Q: What does LAK on r²SCAN geometries give for an O atom (bonded to 3 In and 1 Ga; 3.18 Å from the defect) at interstitial H (charge +1; as a hydroxyl; nearest metals In at 2.6 Å, In at 2.7 Å, In at 2.7 Å, Zn at 2.7 Å and Zn at 3.6 Å) in low-density amorphous structure of InGaZnO$_4$ at 5.24 grams per cubic centimetre (remark: such values missed their lab check; a learned potential made the glass)?
A: The C_Q(¹⁷O) is -2.48 MHz.

Task: estimate the HSE06 on r²SCAN geometries result for an O atom (bonded to 4 In; to 3 In without the defect; 2.84 Å from the defect) at interstitial H (charge -1; as H on metal; nearest metals In at 1.8 Å, In at 2.0 Å, Ga at 3.3 Å, Ga at 3.4 Å and Ga at 3.5 Å) in In-Ga-O in the amorphous phase (In:Ga at. ratio 3:1) (remark: such values missed their lab check; a learned potential made the glass; usually not the lowest form at this charge; includes a lasting rearrangement of the glass).
Answer: C_Q(¹⁷O) -1.73 MHz

Task: estimate the HSE06 on r²SCAN geometries result for an O atom (bonded to 3 In and 1 Zn; 3.31 Å from the defect) at an O vacancy holding one H (charge +1; as H on metal; the missing O was bonded to 4 In; nearest metals In at 2.1 Å, In at 2.2 Å, In at 2.8 Å, Zn at 3.2 Å and In at 3.2 Å) in In-Zn-O in the amorphous phase (In:Zn at. ratio 1:1) (remark: such values missed their lab check; a learned potential made the glass; includes a lasting rearrangement of the glass).
Answer: C_Q(¹⁷O) 2.60 MHz

Q: What does HSE06 on r²SCAN geometries give for an O atom (bonded to 2 Ga and 1 Zn; 3.62 Å from the defect) at an O vacancy holding two H (charge +2; as one H on metal and a hydroxyl; the missing O was bonded to 2 In and 1 Ga; nearest metals Ga at 1.9 Å, In at 2.1 Å, In at 2.2 Å, Ga at 3.2 Å and Ga at 3.2 Å) in amorphous InGaZnO_x (In/Ga/Zn molar ratio 1/3/2) (remark: such values missed their lab check; a learned potential made the glass)?
A: The C_Q(¹⁷O) is 5.55 MHz.

Q: What does HSE06 on r²SCAN geometries give for an O atom (bonded to 1 In, 1 Ga and 1 Zn at 1.83 to 2.10 Å) in amorphous InGaZnO_x (In/Ga/Zn molar ratio 2/2/1) (quenched structure 2, no defects) (remark: such values missed their lab check; a learned potential made the glass)?
A: The C_Q(¹⁷O) is 3.79 MHz.

Task: estimate the LAK on r²SCAN geometries result for an O atom (bonded to 2 Ga and 1 Zn at 1.84 to 1.97 Å) in amorphous InGaZnO_x (In/Ga/Zn molar ratio 1/1/2) (quenched structure 6, no defects) (remark: such values missed their lab check; a learned potential made the glass).
Answer: C_Q(¹⁷O) 5.40 MHz

Q: What does r2SCAN meta-GGA give for an O atom (bonded to 1 In and 2 Ga; 3.93 Å from the defect) at an O vacancy holding one H (charge +1; as H on metal; the missing O was bonded to 2 In and 1 Ga; nearest metals Ga at 1.7 Å, In at 2.1 Å, In at 3.3 Å, In at 3.5 Å and Ga at 3.6 Å) in amorphous InGaZnO_x (In/Ga/Zn molar ratio 2/3/1) (remark: such values missed their lab check; a learned potential made the glass)?
A: The C_Q(¹⁷O) is 5.78 MHz and the asymmetry parameter η of the electric field gradient tensor is 0.15.

Q: What does HSE06 on r²SCAN geometries give for an O atom (bonded to 2 Ga and 2 Zn; to 2 Ga and 1 Zn without the defect; 2.77 Å from the defect) at interstitial H (charge -1; as a hydroxyl; nearest metals Ga at 2.4 Å, Zn at 2.4 Å, Ga at 2.7 Å, Ga at 2.8 Å and Ga at 2.8 Å) in Ga-Zn-O in the amorphous phase (Ga:Zn at. ratio 1:1) (remark: such values missed their lab check; a learned potential made the glass; metals trap two of the electrons, and in HSE06 such forms are almost never as stable as charge +1; includes a lasting rearrangement of the glass)?
A: The C_Q(¹⁷O) is 2.85 MHz.

Task: estimate the r2SCAN meta-GGA result for an O atom (bonded to 3 In and 1 Zn; 2.83 Å from the defect) at an O vacancy (charge 0; the missing O was bonded to 2 In and 2 Zn; nearest metals Zn at 1.8 Å, In at 1.9 Å, Zn at 2.2 Å, In at 2.5 Å and In at 2.9 Å) in amorphous InGaZnO_x (In/Ga/Zn molar ratio 2/1/2) (remark: such values missed their lab check; a learned potential made the glass; it may ionize in a larger cell).
Answer: C_Q(¹⁷O) -1.68 MHz and asymmetry parameter η of the electric field gradient tensor 0.85

Task: estimate the r2SCAN meta-GGA result for an O atom (bonded to 1 Ga and 3 Zn; 3.73 Å from the defect) at interstitial H (charge -1; as a hydroxyl; nearest metals Zn at 2.4 Å, Ga at 2.4 Å, Zn at 2.4 Å, Zn at 2.7 Å and Zn at 2.7 Å) in Ga-Zn-O in the amorphous phase (Ga:Zn at. ratio 1:2) (remark: such values missed their lab check; a learned potential made the glass; metals trap two of the electrons, and in HSE06 such forms are almost never as stable as charge +1; the sign means little, as η is near 1).
Answer: C_Q(¹⁷O) -2.53 MHz and asymmetry parameter η of the electric field gradient tensor 0.96

Task: estimate the r2SCAN meta-GGA result for an O atom (bonded to 3 In and 1 Zn; 3.45 Å from the defect) at interstitial H (charge +1; as a hydroxyl; nearest metals In at 2.6 Å, In at 2.6 Å, In at 2.7 Å, In at 3.1 Å and In at 3.3 Å) in amorphous InGaZnO_x (In/Ga/Zn molar ratio 3/1/2) (remark: such values missed their lab check; a learned potential made the glass).
Answer: C_Q(¹⁷O) 0.66 MHz and asymmetry parameter η of the electric field gradient tensor 0.19

Task: estimate the r2SCAN meta-GGA result for an O atom (bonded to 1 Ga and 2 Zn; 3.30 Å from the defect) at an O vacancy (charge 0; the missing O was bonded to 2 In and 2 Zn; nearest metals In at 1.8 Å, In at 2.2 Å, Zn at 2.4 Å, Zn at 3.0 Å and Zn at 3.4 Å) in amorphous InGaZnO_x (In/Ga/Zn molar ratio 1/1/4) (remark: such values missed their lab check; a learned potential made the glass; it may ionize in a larger cell).
Answer: C_Q(¹⁷O) 2.88 MHz and asymmetry parameter η of the electric field gradient tensor 0.83

Q: What does r²SCAN with semicore states give for an O atom (bonded to 2 In and 2 Zn at 1.98 to 2.47 Å) in amorphous InGaZnO_x (In/Ga/Zn molar ratio 5/1/6) (quenched structure 1, no defects) (remark: such values missed their lab check; a learned potential made the glass; the sign means little, as η is near 1)?
A: The C_Q(¹⁷O) is -2.34 MHz.

Task: estimate the r2SCAN meta-GGA result for an O atom (bonded to 2 In and 1 Ga at 1.82 to 2.21 Å) in amorphous InGaZnO_x (In/Ga/Zn molar ratio 3/1/1) (quenched structure 4, no defects) (remark: such values missed their lab check; a learned potential made the glass; the sign means little, as η is near 1).
Answer: C_Q(¹⁷O) -2.85 MHz and asymmetry parameter η of the electric field gradient tensor 0.99

Q: What does r²SCAN with semicore states give for an O atom (bonded to 3 Ga and 1 Zn at 1.88 to 2.16 Å) in Ga-Zn-O in the amorphous phase (Ga:Zn at. ratio 5:1) (quenched structure 1, no defects) (remark: such values missed their lab check; a learned potential made the glass)?
A: The C_Q(¹⁷O) is 2.81 MHz.

Task: estimate the LAK on r²SCAN geometries result for an O atom (bonded to 2 In, 1 Ga and 1 Zn; 3.27 Å from the defect) at interstitial H (charge +1; as a hydroxyl; nearest metals Zn at 2.3 Å, Zn at 2.6 Å, Zn at 2.7 Å, In at 2.8 Å and In at 2.8 Å) in amorphous InGaZnO_x (In/Ga/Zn molar ratio 4/2/3) (remark: such values missed their lab check; a learned potential made the glass).
Answer: C_Q(¹⁷O) 2.63 MHz